DFT results

With r2SCAN+rVV10, we obtain for rhombohedral Ba$_3$As$_2$O$_8$(0001) grown on cubic InP(110) an ideal work of separation of 0.313 J m-2, a shortest nearest-neighbor distance across the interface of 2.26 Å and an interfacial dipole of -2.01 eV.
With r2SCAN+rVV10, we obtain for tetragonal MgF$_2$(110) grown on rhombohedral ZnPtF$_6$(01-12) an ideal work of separation of 0.300 J m-2, a shortest nearest-neighbor distance across the interface of 2.06 Å and an interfacial dipole of -0.272 eV.
Calculations on Pnma MoO3(100) on P-3m1 MgO2H2(0001) with r2SCAN+rVV10 yield an ideal work of separation of 0.313 J m-2, a shortest nearest-neighbor distance across the interface of 2.18 Å and an interfacial dipole of 2.53 eV.
Calculations on monoclinic NbSb$_2$(20-1) grown on triclinic HfZrO$_4$(001) [baddeleyite (001)] with r2SCAN+rVV10 (remark: this method failed a lab check: work of separation) yield an ideal work of separation of 0.966 J m-2.